First-principles data

Compound, Case, Functional, Remark, Result
*SiHCl → *SiCl + *H over Rh(100), -, r2SCAN+rVV10//rev-vdW-DF2, not checked against measurements, reaction energy (each species adsorbed separately) -1.34 eV
"a-SiCN:H (21 at.% H, Si46N32C26H28)", "reaction Si-N + H2 → Si-H + H-N of one molecule with one Si-N bond, one representative 1.81 Å bond, attacked Si coordinated by 3 N and 1 C, leaving N by 3 Si at 113° and 121° to that bond", PBE0-D3(BJ) on r2SCAN+rVV10 geometries, the same calculation in r2SCAN+rVV10 missed its lab check on reaction energies; the glass is a bond-switching model; other bonds change too; this glass's gap and easiest reactions may be those of defects, "reaction energy (from the free gas and the empty glass, negative if favourable) 0.78 eV"
the reaction MoCl5* → MoCl4* + Cl* on Si-terminated tetragonal MoSi2(112) precovered with 19.4 Mo per nm², 1.24 nm² cell, rev-vdW-DF2, this method puts whole depositions too far uphill; the surface itself rearranges; the layer rearranges into a lower form than its reference; an adsorbed state may be short-lived; it may split as it lands, reaction energy (each species adsorbed separately) -1.73 eV
reaction SiH2I2* → SiHI2* + H* on Si-terminated NiSi2(111) precovered with 1.7 PF3 per nm², surface cell area 1.15 nm², optB88-vdW//rev-vdW-DF2, not checked against measurements; an adsorbed state may be short-lived, reaction energy (each species adsorbed separately) -1.01 eV
"amorphous SiOCN (hydrogen content 11 at.%, cell composition Si40O40N18C10H14)", "reaction Si-O + H2S → Si-SH + H-O of one molecule with one Si-O bond, at a representative 1.66 Å Si–O bond, attacked Si coordinated by 2 O, 1 N and 1 C, leaving O by 2 Si, Si–O–Si angle 120°", r2SCAN+rVV10, this method missed its lab check on reaction energies; the glass is a bond-switching model; the attacked bond doesn't fully break, "reaction energy (from the free gas and the empty glass, negative if favourable) 2.35 eV"
reaction Ni(EtCp)* + H* → Ni* + EtCpH* on Ni/Si-terminated NiSi(010) (axes b < a < c), EtCpH: 1-ethylcyclopentadiene, optB88-vdW//rev-vdW-DF2, this method puts whole depositions too far uphill, reaction energy (each species adsorbed separately) -0.36 eV
reaction AlH(dmap)* → Al(dmap)* + H* on Al/Cu-terminated θ-CuAl2(101), dmap: 1-dimethylamino-2-propoxide, r2SCAN+rVV10//rev-vdW-DF2, this method puts whole depositions too far uphill, reaction energy (each species adsorbed separately) -0.22 eV
the reaction Al(iPr-amd)Cl2* → AlCl2* + iPr-amd* on Al/Cu-terminated η2-CuAl(001) (axes b < c < a), "iPr-amd: N,N'-diisopropylacetamidinate", rev-vdW-DF2, this method puts whole depositions too far uphill, reaction energy (each species adsorbed separately) -0.10 eV
hydroxylated wurtzite ZnO(0001) (5.6 bridging OH nm⁻²), "reaction O-H* + O-Zn(OH)* → (O)2Zn* + H2O (condensation; following O-H* + ZnMe2 → O-ZnMe* + CH4 and then O-ZnMe* + H2O → O-Zn(OH)* + CH4; the grafted Zn is bonded to one O and one OH of the surface), 1.08 nm² surface cell", rev-vdW-DF2//r2SCAN+rVV10, not checked against measurements; may be largely strain; the polar slab has an unscreened field, "reaction energy (to the separated products) 1.89 eV; reaction energy (to the adsorbed products, before desorption) 1.04 eV; desorption energy of the gaseous product 0.85 eV"
hydrogenated amorphous silicon-carbon alloy (a-SiC:H) with 42 at.% H (model composition Si40C44H60), "reaction Si-H + CH3OH → Si-OCH3 + H2 of one molecule with one Si-H bond, one 1.49 Å bond chosen for a low-energy saddle point, first coordination shell 1 H + 3 C around the attacked Si and 1 Si around the leaving H", rev-vdW-DF2 on r2SCAN+rVV10 geometries, the same calculation in r2SCAN+rVV10 missed its lab check on reaction energies; the glass is a bond-switching model, "reaction energy (from the free gas and the empty glass, with the by-product removed to the gas, negative if favourable) -0.86 eV"
reaction AlCpI* → AlI* + (Cp)* on Al-terminated NiAl(100), -, r2SCAN+rVV10//rev-vdW-DF2, "this method puts whole depositions too far uphill; an adsorbate's ring lies on the surface, and has nearly left its metal", reaction energy (each species adsorbed separately) -0.81 eV
monoclinic ZrO2(-111) ALD starting surface with 4.5 bridging hydroxyls (OH) per nm², "reaction O-H* + TaCl5 → O-TaCl4* + HCl (first ligand exchange), 1.33 nm² surface cell", r2SCAN+rVV10, not checked against measurements, "reaction energy (from the separated reactants to the separated products) -2.45 eV; reaction energy (from the separated reactants to the separated products, at the best site found) -2.63 eV"
α-cristobalite SiO2(101) with 4.9 single silanols per nm², "reaction O-InEt2* + NH3 → O-InEt(NH2)* + C2H6 (co-reactant's ligand exchange; following O-H* + InEt3 → O-InEt2* + C2H6; the grafted In is bonded to one O and one OH of the surface), 1.63 nm² cell", RPBE//r2SCAN+rVV10, not checked against measurements, "reaction energy (from the separated reactants to the separated products) -0.81 eV; reaction energy (from the separated reactants to the separated products, at the best site found) -0.81 eV; reaction energy (from the separated reactants to the adsorbed products, before desorption) -0.62 eV; desorption energy of the gaseous product -0.19 eV"
clean GaP(110), "etch step *PH + HBr(g) → Br (on 1 Ga) + *PH-H (HBr splitting its H-Br bond; once the site has reacted with 1 HBr), 1.25 nm² surface cell", HSE06-D3(BJ)//r2SCAN+rVV10, not checked against measurements, reaction energy (from the separated reactants to the product) -0.75 eV
the reaction Si3H8* → SiH3SiH2SiH2* + H* on Ru/Si-terminated CsCl-type RuSi(110) precovered with 6.2 CO per nm², 0.97 nm² cell, rev-vdW-DF2, not checked against measurements; it may split as it lands, reaction energy (each species adsorbed separately) -0.37 eV
clean MgO(100), "ligand transfer O* + NbCl5 → O-NbCl4* + Cl*, which hands Cl to a top Mg atom (originally bonded to 5 O), 1.41 nm² surface cell", rev-vdW-DF2//r2SCAN+rVV10, not checked against measurements; the ligand ends on another atom, reaction energy (from the separated reactants to the product) -1.07 eV
reaction C6H6* → cyclo[CCHCHCHCHCH]* + H* on Si-terminated tetragonal WSi2(112) precovered with 14.5 Si per nm², surface cell area 1.24 nm², optB88-vdW//rev-vdW-DF2, not checked against measurements; the layer rearranges into a lower form than its reference; an adsorbed state may be short-lived; the surface itself rearranges; the search may have missed a lower arrangement of the layer, reaction energy (each species adsorbed separately) -0.73 eV
unmodified α-Al2O3(0001) surface, "ligand transfer O* + COCl2 → O-COCl* + Cl*, which hands Cl to a top Al atom (originally bonded to 3 O), 1.37 nm² surface cell", r2SCAN+rVV10, not checked against measurements; includes a rearrangement of the surface, reaction energy (from the separated reactants to the product) -2.46 eV
dissociation of adsorbed AlH2F into AlHF* and H* on Al-terminated Ni2Al3(10-11), -, optB88-vdW//rev-vdW-DF2, this method puts whole depositions too far uphill, reaction energy (each species adsorbed separately) 0.14 eV
elementary step PH3* → PH2* + H* at the Al/Ru-terminated (110) surface of RuAl, -, RPBE//rev-vdW-DF2, not checked against measurements, reaction energy (each species adsorbed separately) -0.89 eV
AlH(CH3)2* dissociation to AlH(CH3)* and CH3* on Al–Rh-terminated RhAl(110) with an adlayer of 15.8 Al atoms nm⁻², surface cell area 1.01 nm², RPBE//rev-vdW-DF2, this method puts whole depositions too far uphill; the surface itself rearranges; an adsorbed state may be short-lived, reaction energy (each species adsorbed separately) -0.22 eV
"dissociation of adsorbed CH3CH2OH into CH3CH2O* and H* on Ru(0001) bearing 1.3 1,5-cyclooctadiene per nm²", "1.59 nm² cell, cod: 1,5-cyclooctadiene", RPBE//rev-vdW-DF2, not checked against measurements, reaction energy (each species adsorbed separately) -0.52 eV
bare NiO(100), "etch step *OH + *OH → *O + H2O(g) (H2O forming from OH and a neighbouring OH; once the site has reacted with 2 HBr), 1.38 nm² cell", HSE06-D3(BJ)//r2SCAN+rVV10, not checked against measurements; no Hubbard U; other bonds change too; the initial surface may have a lower form, reaction energy (to the separated products) 1.20 eV
transfer of one hydrogen atom from adsorbed Mo(NH3)I2 to the Mo/N-terminated β-Mo2N(001) surface to leave adsorbed Mo(NH2)I2, -, rev-vdW-DF2, this method puts whole depositions too far uphill; the program warned about an electronic state, reaction energy (each species adsorbed separately) -0.74 eV
"Si2H6(ads) → SiH3SiH2(ads) + H(ads) on NbSi2(10-12) (Si termination, Br precoverage 6.5 nm⁻²)", surface cell area 1.53 nm², optB88-vdW//rev-vdW-DF2, "not checked against measurements; the surface itself rearranges; an adsorbed state may be short-lived; the layer rearranges into a higher form than its reference, and a lower one may exist", reaction energy (each species adsorbed separately) -0.15 eV
F-terminated m-HfO2(-111) (18.3 F nm⁻²), "ligand transfer F* + HBr → Br* + HF, which hands Br to a top Hf atom (originally bonded to 5 F and 3 O), 1.31 nm² surface cell", HSE06-D3(BJ)//r2SCAN+rVV10, "not checked against measurements; a surface atom is also pulled from its site; other bonds change too; the product has a lower form; the starting site has a lower form; the surface is metastable, as it has a lower form", reaction energy (from the separated reactants to the separated products) 0.64 eV; desorption energy of the gaseous product 0.85 eV
reaction Zr(C2H5)CpCl2* → Zr(C2H4)CpCl2* + H* on Al-terminated D023-ZrAl3(110), -, r2SCAN+rVV10//rev-vdW-DF2, this method puts whole depositions too far uphill; a bond is so stretched that an adsorbate may be little more than its pieces, reaction energy (each species adsorbed separately) -0.03 eV
surface reaction H2O* → OH* + H* on the (211) face of iridium at an initial methylcyclopentadienyl (MeCp) coverage of 1.6 nm⁻², surface cell area 1.82 nm², optB88-vdW//rev-vdW-DF2, not checked against measurements, reaction energy (each species adsorbed separately) -0.73 eV
"amorphous Si2N2O with 1.7 NH2, 3.4 OH and 3.4 NH per nm²", "etch step (*N)(*O)2Si(NH2) + HF(g) + HF(g) → (*N)(*O)2SiF + HF(g) + NH3(g) (HF replacing NH2, with a second HF as the proton's relay), at the Si that starts bonded to O at 1.63, O at 1.64, N at 1.71 and N at 1.72 Å, whose 1.71 Å bond breaks, 1.18 nm² cell", rev-vdW-DF2//r2SCAN+rVV10, "not checked against measurements; its edge-sharing tetrahedra may be unusually reactive; one patch of a glass that a learned potential made; one site of one small amorphous model; the surface is metastable, as it has a lower form", "reaction energy (from the separated reactants to the separated products) -0.83 eV; reaction energy (from the separated reactants to the adsorbed products, before desorption) -1.91 eV; desorption energy of both gaseous products 1.08 eV"
"TaI2* dissociation to TaI* + I* over Al-precovered, Al-terminated Al3Ta(110) (17.2 adatoms/nm²)", surface cell area 1.4 nm², optB88-vdW//rev-vdW-DF2, "this method puts whole depositions too far uphill; the surface itself rearranges; an adsorbed state may be short-lived; the products may have a lower form, or attract", reaction energy (each species adsorbed separately) 0.42 eV
Ni(111) with a terrace Cl coverage of 4.8 nm⁻², "etch step *NiCl + *Cl → NiCl2(g) (the Ni is an adatom, and takes Cl from the terrace), 0.83 nm² surface cell", rev-vdW-DF2//r2SCAN+rVV10, not checked against measurements; another form of the site takes a further ligand with no barrier, "reaction energy (to the adsorbed products, before desorption) -0.23 eV; reaction energy (to the adsorbed product in its lowest form found) -0.47 eV"
otherwise H-passivated Ge(001)-2×1 surface, "reaction SiH2Cl* + H* → SiH2* + HCl(g) (elimination from an adsorbed fragment; the group's Cl leaves with the other site's H) at the two atoms of one dimer (Ge-SiH2Cl and Ge-H), 2.56 nm² surface cell", r2SCAN+rVV10, not checked against measurements, "reaction energy (to the separated products, at the best site found) 2.00 eV"